Computed values

| compound | case | theory | remark | ¹⁷O quadrupolar coupling constant C_Q [MHz] | asymmetry parameter η of the electric field gradient tensor |
|---|---|---|---|---|---|
| amorphous InGaZnO4 of low density (4.75 g/cm³) | O atom (bonded to 3 In and 1 Zn at 2.04 to 2.20 Å), defect-free, quenched sample 5 | r2SCAN meta-GGA | such values missed their lab check; a learned potential made the glass | -1.05 | 0.07 |